Relaxed structures from a DFT study of interstitial F near the interface of SiO2 on Si(001) (model 2)

They can include metastable forms and reference structures, such as a clean host or a free molecule. Learned potentials proposed many of the starting structures, and made any amorphous part.

A periodic cell (FH12O168Si334, charge +1), relaxed in HSE06:
515
Lattice="12.1738 12.1738 0 -12.1738 12.1738 0 0.0833 -0.0539 29.9199" pbc="T T T"
H -0.076 8.159 0.074
H -0.078 20.332 0.073
Si -3.129 6.944 0.233
Si -3.129 19.115 0.232
Si 7.031 10.745 0.55
Si -5.143 10.744 0.552
Si 4.103 5.248 0.683
O -4.342 7.924 0.693
O 7.833 7.925 0.689
Si 4.1 17.423 0.682
Si -11.248 12.579 0.844
Si 0.929 12.578 0.837
O -3.58 5.571 0.955
O -3.584 17.745 0.959
Si -2.124 3.009 1.114
O 3.881 6.796 1.087
Si -1.033 7.748 1.113
Si -2.124 15.181 1.112
O 3.876 18.97 1.086
Si -1.033 19.92 1.112
Si 0.01 4.097 1.238
O -10.136 11.427 1.171
O 2.04 11.426 1.17
H -8.65 13.395 1.161
H 3.523 13.397 1.166
Si -7.263 13.925 1.24
Si 4.91 13.926 1.243
Si 0.009 16.271 1.237
Si -1.265 11.638 1.285
Si 10.907 11.638 1.288
O 2.979 9.096 1.907
O 2.978 21.27 1.906
Si -4.868 8.844 1.96
Si 7.306 8.844 1.957
Si -6.025 12.22 2.225
Si 6.15 12.221 2.225
Si 1.122 2.336 2.312
Si -3.445 4.589 2.256
Si 1.124 14.509 2.308
Si -3.445 16.76 2.256
Si 3.537 7.649 2.432
Si -7.438 15.927 2.38
Si 4.735 15.93 2.381
Si 3.535 19.823 2.431
Si -0.135 6.066 2.484
Si -1.187 9.648 2.485
Si -9.666 10.56 2.471
Si 2.509 10.56 2.471
Si -2.257 13.32 2.499
Si 9.916 13.321 2.501
Si -0.135 18.239 2.483
Si -1.188 21.82 2.485
Si -6.593 8.003 3.522
Si 5.582 8.004 3.522
Si -5.443 16.44 3.55
Si 6.731 16.443 3.55
Si -3.15 9.188 3.635
Si 9.023 9.186 3.634
Si -7.822 11.492 3.621
Si 4.353 11.493 3.622
Si -4.249 12.832 3.648
Si 7.925 12.832 3.65
Si 2.952 3.001 3.684
Si 1.786 6.673 3.713
Si 2.952 15.176 3.684
Si 1.786 18.846 3.713
Si -1.91 5.457 3.841
Si 0.63 10.218 3.84
Si -1.909 17.629 3.84
Si 0.63 22.389 3.84
Si -0.533 1.812 3.888
Si -0.532 13.987 3.884
Si -6.051 6.124 4.904
Si 6.122 6.122 4.902
Si -7.243 9.712 5.026
Si 4.932 9.714 5.026
Si -3.691 10.993 5.027
Si 8.484 10.991 5.027
Si -8.502 13.333 4.976
Si 3.673 13.336 4.977
Si -4.873 14.646 5
Si 7.3 14.648 5
Si 2.382 4.832 5.053
Si -2.547 7.351 5.054
Si 0.04 12.104 5.132
Si 2.384 17.007 5.054
Si -2.546 19.523 5.053
Si 0.041 24.275 5.133
Si -1.211 3.652 5.169
Si 1.213 8.424 5.176
Si -1.208 15.826 5.168
Si 1.214 20.596 5.176
Si 4.282 5.473 6.307
Si 4.283 17.648 6.31
Si -4.328 6.701 6.412
Si -0.684 7.885 6.436
Si -9.078 9.087 6.405
Si 3.095 9.091 6.405
Si -5.478 10.355 6.41
Si 6.696 10.358 6.411
Si -1.847 11.538 6.404
Si 10.329 11.534 6.406
Si -10.286 12.731 6.415
Si 1.886 12.736 6.414
Si -6.695 13.996 6.352
Si 5.479 14.001 6.353
Si -3.069 15.202 6.431
Si 9.103 15.204 6.432
Si -4.328 18.872 6.409
Si -0.682 20.056 6.436
Si 0.61 4.266 6.489
Si 0.612 16.441 6.49
Si 3.668 7.265 7.739
Si -6.089 12.179 7.738
Si 6.086 12.184 7.738
Si -7.303 15.825 7.711
Si 4.874 15.83 7.716
Si 3.674 19.439 7.745
Si 1.243 2.39 7.765
Si -3.683 4.869 7.766
Si -0.043 6.085 7.814
Si -4.905 8.528 7.772
Si 7.268 8.526 7.767
Si -1.25 9.727 7.777
Si -9.7 10.912 7.768
Si 2.469 10.919 7.767
Si -2.442 13.363 7.762
Si 9.733 13.361 7.759
Si 1.245 14.568 7.77
Si -3.683 17.041 7.764
Si -0.039 18.259 7.817
Si -1.243 21.896 7.78
Si -0.595 1.772 9.111
Si 3.058 3.027 9.108
Si 1.821 6.712 9.111
Si -6.719 7.91 9.132
Si 5.45 7.913 9.123
Si -3.075 9.119 9.124
Si 9.099 9.114 9.118
Si 0.606 10.334 9.102
Si -7.893 11.559 9.113
Si 4.276 11.574 9.109
Si -4.261 12.747 9.103
Si 7.916 12.752 9.104
Si -0.594 13.947 9.114
Si 3.061 15.209 9.114
Si -5.497 16.413 9.117
Si 6.679 16.418 9.124
Si -1.862 17.628 9.149
Si 1.826 18.885 9.117
Si 0.614 22.501 9.108
Si -1.864 5.456 9.151
Si 2.427 4.866 10.438
Si -4.9 14.548 10.45
Si -1.236 3.591 10.452
Si -6.081 6.094 10.473
Si 6.079 6.09 10.458
Si -2.458 7.313 10.481
Si 1.204 8.535 10.485
Si -7.31 9.751 10.487
Si 4.845 9.756 10.467
Si -3.653 10.945 10.489
Si 8.52 10.939 10.479
Si 0.014 12.13 10.504
Si -8.521 13.361 10.479
Si 3.659 13.375 10.487
Si 7.286 14.556 10.455
Si -1.235 15.768 10.457
Si 2.437 17.047 10.451
Si -2.456 19.484 10.478
Si 1.223 20.707 10.499
Si 0.014 24.301 10.501
Si 0.592 4.244 11.773
Si 4.254 5.474 11.794
Si -4.269 6.724 11.845
Si -0.642 7.936 11.839
Si 3.015 9.195 11.837
Si -5.484 10.362 11.835
Si 6.67 10.376 11.805
Si -6.703 13.94 11.845
Si -3.066 15.11 11.788
Si 9.114 15.125 11.799
Si 0.598 16.419 11.78
Si 4.268 17.65 11.812
Si -4.279 18.893 11.825
Si -0.636 20.111 11.836
Si -9.136 9.181 11.862
Si -1.813 11.504 11.867
Si 10.358 11.501 11.858
Si -10.326 12.73 11.868
Si 1.851 12.736 11.868
Si 5.484 13.955 11.851
Si -3.712 16.968 13.047
Si 1.236 2.435 13.121
Si -3.673 4.814 13.072
Si -0.068 6.064 13.107
Si 3.639 7.335 13.091
Si 1.244 14.614 13.13
Si -7.302 15.804 13.131
Si -0.059 18.247 13.111
Si 3.688 19.507 13.135
Si -4.824 8.597 13.207
Si 7.295 8.595 13.164
Si -2.463 13.31 13.21
Si 9.706 13.302 13.199
Si 4.91 15.82 13.154
Si -1.199 9.719 13.308
Si -9.745 10.936 13.345
Si 2.424 10.941 13.338
Si -6.145 12.116 13.256
Si 6.026 12.118 13.25
Si -1.202 21.888 13.305
Si -0.583 1.791 14.433
Si -1.907 5.413 14.445
Si 1.775 6.739 14.353
Si -1.915 17.539 14.403
Si 1.805 18.884 14.37
Si 3.067 3.026 14.476
Si -6.652 7.954 14.505
Si 5.453 7.962 14.45
Si -0.577 13.988 14.453
Si 3.097 15.185 14.471
Si -5.473 16.396 14.479
Si 6.746 16.428 14.504
Si 9.068 9.234 14.632
Si -4.304 12.681 14.586
Si 7.863 12.688 14.579
Si -3.04 9.163 14.689
Si 0.589 10.349 14.749
Si -7.908 11.493 14.75
Si 4.268 11.484 14.738
Si 0.584 22.537 14.765
Si -3.035 19.251 15.543
Si 2.508 4.972 15.651
Si 6.203 6.157 15.707
Si 2.588 17.133 15.656
Si -1.211 3.59 15.765
Si -5.802 6.191 15.787
Si -2.769 7.105 15.84
Si -4.779 14.606 15.831
Si 7.399 14.61 15.832
Si -1.202 15.79 15.808
Si 1.143 8.348 15.949
Si 3.673 13.44 15.948
Si -8.512 13.457 15.946
Si 1.307 20.563 15.947
Si -0.023 0.161 16.013
Si -0.024 12.324 16.006
Si 4.86 9.548 16.101
Si -7.265 9.574 16.116
Si -3.673 10.984 16.146
Si 8.462 10.999 16.161
O -4.429 18.813 16.278
O -4.297 6.645 16.409
Si 0.598 4.478 16.935
Si 0.693 16.597 16.928
F -1.914 19.371 16.906
Si 4.164 6.027 16.989
Si 4.262 18.176 17.005
Si -0.697 7.282 17.102
Si -2.066 12.45 17.237
Si 10.102 12.453 17.23
Si 5.575 14.14 17.178
Si -6.613 14.162 17.178
Si -2.838 14.772 17.182
Si 9.342 14.769 17.168
Si 3.189 8.222 17.262
Si 1.812 13.038 17.337
Si -10.376 13.104 17.34
Si 3.312 20.382 17.303
Si -0.196 19.507 17.391
Si 6.754 9.932 17.543
Si -5.396 9.974 17.549
O -0.063 5.85 17.567
O 0.169 17.99 17.691
O -6.855 15.526 18.027
O 5.339 15.48 18.069
H 2.18 11.886 18.195
H -10.011 11.976 18.231
O -6.162 13.035 18.245
O 6.04 12.985 18.21
Si 1.473 3.022 18.507
O -0.851 8.075 18.499
Si 1.505 15.115 18.502
O -3.053 3.346 18.632
O -3.072 15.537 18.635
Si 4.282 4.416 18.665
Si 4.297 16.552 18.683
O -0.583 20.226 18.747
O 2.988 8.508 18.868
O 2.993 20.635 18.898
O 2.91 3.623 19.011
Si -6.143 11.625 19.017
Si 6.019 11.592 19.012
O 2.922 15.754 19.011
O 10.089 10.131 19.075
O -2.235 10.169 19.162
O -3.329 7.868 19.446
Si -4.88 8.408 19.366
Si 7.392 8.393 19.354
Si -1.671 11.664 19.4
Si 10.54 11.657 19.377
O -3.213 20.036 19.401
O -5.912 7.143 19.499
O 6.358 7.136 19.513
Si -1.911 8.648 19.547
O -7.626 11.381 19.627
O 4.529 11.387 19.616
Si -1.813 20.825 19.614
O 0.519 2.952 19.81
O 0.501 15.112 19.77
O -0.104 11.714 19.853
O -0.077 23.921 19.852
O 4.918 4.969 20.04
O 4.894 17.113 20.071
Si 8.921 15.349 20.235
Si -3.265 15.385 20.242
O -5.095 11.712 20.25
O 7.059 11.676 20.251
Si 2.958 8.322 20.479
O 7.926 14.111 20.502
O -4.266 14.159 20.528
Si 2.957 20.484 20.518
Si 5.433 6.378 20.631
H -5.112 9.23 20.574
H 7.215 9.221 20.565
O -2.519 12.246 20.649
O 9.643 12.153 20.628
Si 5.401 18.532 20.648
O -9.819 12.196 20.819
O 2.333 12.209 20.795
O -1.831 2.838 20.913
O 4.128 7.291 20.948
O 1.477 7.876 20.947
O -1.835 15.068 20.912
O -3.9 4.462 20.979
O -1.154 8.663 20.959
Si -8.494 11.268 20.981
Si 3.654 11.275 20.967
Si -4.042 12.643 21.034
Si 8.134 12.597 21.018
O -3.907 16.677 20.98
O 4.088 19.422 21.005
O 1.461 20.095 20.993
O -1.185 20.892 21.084
Si -0.254 2.76 21.204
O -8.896 9.728 21.192
O 3.239 9.738 21.179
Si -11.395 12.123 21.189
Si 0.759 12.123 21.175
Si -0.257 14.946 21.178
Si 0.055 7.907 21.724
O 0.214 1.331 21.79
O -0.452 6.382 21.824
O 0.191 13.512 21.763
Si 0.054 20.112 21.797
O -5.83 5.979 21.913
O -5.842 18.166 21.927
O -0.456 18.586 21.851
O -7.605 11.699 22.245
O 4.544 11.707 22.23
O 0.097 3.863 22.304
O 0.644 11.003 22.301
O 0.13 16.058 22.261
Si 7.364 16.942 22.3
Si -4.812 16.964 22.31
O 0.642 23.155 22.294
H -4.225 12.5 22.479
H 7.961 12.468 22.465
O 6.595 15.581 22.74
O -5.568 15.597 22.751
Si -0.17 5.296 22.971
Si -0.159 17.468 22.966
O 0.15 8.644 23.169
O 0.169 20.828 23.248
O -3.914 5.206 23.578
Si 0.062 10.214 23.565
O -3.905 17.397 23.583
Si 0.066 22.413 23.591
O 1.15 5.781 23.737
O -7.176 13.743 23.732
O 4.989 13.735 23.74
O 1.158 17.952 23.738
O -1.453 10.735 23.806
O 10.723 10.758 23.814
Si -7.548 12.182 23.78
Si 4.611 12.174 23.77
O -1.363 5.314 24.039
O -1.35 17.459 24.035
Si -6.049 14.823 24.092
Si 6.12 14.815 24.087
O 3.166 11.919 24.444
O -8.995 11.936 24.453
Si -2.749 4.795 24.633
O -6.435 11.397 24.627
O 5.73 11.383 24.606
Si -2.743 16.962 24.632
O -2.615 3.185 24.764
O -3.953 10.621 24.793
O 8.218 10.632 24.793
O -4.835 14.044 24.839
O 7.341 14.044 24.833
O -2.619 15.351 24.753
O 0.983 10.502 24.867
O 0.982 22.734 24.886
O 3.23 5.226 25.033
O 5.604 6.352 24.963
O -5.847 8.875 24.969
O 6.335 8.872 24.968
Si -2.438 11.091 25.038
Si 9.732 11.102 25.046
O 3.236 17.398 25.033
O 5.61 18.525 24.962
O -6.699 15.918 25.069
O 5.477 15.916 25.063
Si 1.648 5.405 25.211
O -2.513 12.708 25.225
O 9.66 12.717 25.238
Si 1.654 17.575 25.213
Si -5.436 10.384 25.364
Si 6.734 10.385 25.357
Si 4.74 5.096 25.503
Si -9.77 11.014 25.519
Si 2.394 10.986 25.505
Si -3.334 14.087 25.454
Si 8.837 14.095 25.459
Si 4.746 17.269 25.501
O 0.97 3.984 25.634
O 0.98 16.151 25.633
Si -6.136 7.597 25.894
Si 6.044 7.595 25.894
O -8.87 9.729 25.907
O 3.31 9.716 25.903
O -2.994 5.473 26.083
O -2.98 17.635 26.087
O 1.27 6.622 26.213
O -1.852 10.191 26.242
O 1.274 18.791 26.214
O -1.856 22.368 26.244
O -9.268 14.642 26.568
O 2.906 14.625 26.583
O -4.807 19.407 26.744
Si 1.374 2.917 26.791
O -4.818 7.241 26.754
Si 1.376 15.086 26.793
O 0.449 1.565 26.852
O -7.341 7.902 26.922
O 4.848 7.905 26.931
O -10.012 11.785 26.913
O 2.141 11.764 26.892
O 0.447 13.736 26.851
O -5.506 10.54 26.992
O 6.659 10.548 26.984
O -3.396 14.385 27.037
O 8.764 14.391 27.042
O 4.739 5.148 27.118
O 4.743 17.319 27.115
H -8.559 14.807 27.195
H 3.619 14.816 27.198
Si -3.911 6.024 27.297
Si -8.45 8.998 27.297
Si 3.729 8.994 27.298
Si -3.906 18.19 27.294
O -0.153 8.508 27.516
O -0.156 20.681 27.511
Si 1.089 7.433 27.603
Si -1.041 9.879 27.591
Si 1.087 19.606 27.601
Si -1.039 22.055 27.589
Si -11.269 12.414 27.699
Si 0.901 12.407 27.693
O -4.874 16.975 27.776
O 7.302 16.979 27.782
O 2.426 8.292 27.939
O -0.163 11.21 27.876
O 2.42 20.471 27.939
O -0.153 23.382 27.869
O -6.754 15.081 28.1
O 5.424 15.083 28.102
O 1.148 3.7 28.169
O 1.144 15.874 28.168
Si -6.408 16.671 28.162
Si 5.767 16.673 28.164
O -7.747 10.034 28.336
O 4.424 10.038 28.335
O -6.683 12.455 28.289
O 5.487 12.458 28.29
Si -6.341 10.859 28.371
Si 5.829 10.863 28.367
O -3.042 6.587 28.546
O -2.885 12.327 28.531
O 9.292 12.331 28.531
O -3.041 18.753 28.547
Si -3.303 13.889 28.554
Si 8.867 13.892 28.558
O 0.914 6.284 28.748
O 0.912 18.459 28.748
O -2.166 9.791 28.777
O -2.16 21.969 28.778
Si -6.321 13.836 29.055
Si 5.851 13.837 29.059
O -10.912 12.917 29.198
O 1.271 12.909 29.19
Si 1.3 4.796 29.32
O -4.729 13.979 29.301
O 7.443 13.974 29.309
Si 1.298 16.97 29.318
O -2.322 2.654 29.428
O -2.319 14.825 29.426
Si -2.778 11.09 29.606
Si 9.397 11.093 29.606
O -6.7 17.29 29.615
O 5.472 17.293 29.616
O 2.861 4.735 29.796
O 2.859 16.908 29.793
